Calculated properties

* m-hafnium oxide, vacancy–La complex (v_{O}–La_{Hf}), on the O site with 3 Hf neighbours at a mean 2.08 Å, net spin 0 μB at charge -1 and 1 μB at charge -2: r²SCAN (remark: one charge would lose its carrier to a band; such values missed their lab check) E(q = -1, R_eq of q = -2) − E(q = -1, R_eq of q = -1) 0.75 eV, electron–phonon coupling strength (Huang–Rhys factor) in charge state -1, from the geometry of charge state -2 19, effective vibrational energy ħΩ of the charge -1 state along the -1/-2 configuration coordinate 31 meV, effective vibrational energy ħΩ of the charge -2 state along the -1/-2 configuration coordinate 29 meV
* corundum (alumina), Se substituting for O, net spin 1 μB at charge +3 and 0 μB at charge +2, in a metastable form at charge +3 and +2: DD-r2SCAN (remark: one charge is never the lowest (negative U); such values missed their lab check) E(q = +3, R_eq of q = +2) − E(q = +3, R_eq of q = +3) 2.19 eV, E(q = +2, R_eq of q = +3) − E(q = +2, R_eq of q = +2) 2.41 eV